transition-state theory on HSE06-D3(BJ)//r2SCAN+rVV10 run on amorphous SiO2 after drying, with exposed, strained Si and a free OH coverage of 1.4 per nm², reaction O-H* + GeCl4 → O-GeCl3* + HCl, 1.45 nm² supercell, gas pressure 10 Pa (remark: not checked against measurements; one patch of a glass that a learned potential made; the slab has a lower form) finished: Arrhenius activation energy of desorption of the gaseous product (250 °C) = 0.22 eV, log10 of the rate constant of desorption of the gaseous product in s⁻¹ (250 °C) = 12.3
transition-state theory on ωB97M-V//r2SCAN+rVV10 run on β-Si3N4(0001) slab with surface densities of 6.0 nm⁻² for Cl and 6.0 nm⁻² for NH, reaction Cl* + BuSH → SBu* + HCl (BuSH = butanethiol), 1.50 nm² supercell, gas pressure 10 Pa (remark: not checked against measurements) finished: Arrhenius activation energy of desorption of the gaseous product (250 °C) = 0.13 eV, log10 of the rate constant of desorption of the gaseous product in s⁻¹ (250 °C) = 13.0
transition-state theory on rev-vdW-DF2//r2SCAN+rVV10 run on amorphous Al2O3 with 7.2 OH per nm², reaction O-H* + MoO2Br2 → O-MoO2Br* + HBr, 1.11 nm² cell, gas at 10 Pa (remark: not checked against measurements; one patch of a glass that a learned potential made; other bonds change too; the slab has a lower form) finished: Arrhenius activation energy of desorption of the gaseous product (250 °C) = 0.37 eV, log10 of the rate constant of desorption of the gaseous product in s⁻¹ (250 °C) = 11.4
transition-state theory on optB88-vdW//r2SCAN+rVV10 run on a-HfO2 slab with 6.7 surface OH per nm², reaction O-H* + SiMe3(NEt2) → O-SiMe3* + HNEt2 (SiMe3(NEt2) = (diethylamino)trimethylsilane), 1.19 nm² supercell, gas pressure 10 Pa (remark: not checked against measurements; one patch of a glass that a learned potential made) finished: Arrhenius activation energy of desorption of the gaseous product (250 °C) = 0.62 eV, log10 of the rate constant of desorption of the gaseous product in s⁻¹ (250 °C) = 11.0